Calculated properties

Formula & Symmetry & System & Functional & Result \\
\hline
PdCuIn$_{4}$ & I422 & $\mathrm{Au_{Pd}}$ defect, dopant: Au, 25% & r2SCAN meta-GGA & electronic density of states near the Fermi level (within about 0.4 eV) 0.368 states/eV per atom \\
SnGeTe & P2$_{1}$/m & - & optB88-vdW & electronic density of states near the Fermi level (within about 0.4 eV) 0.255 states/eV per atom; formation energy referenced to the Cmcm phases of Sn$_{2}$Te and Ge$_{2}$Te 68.87 meV per atom \\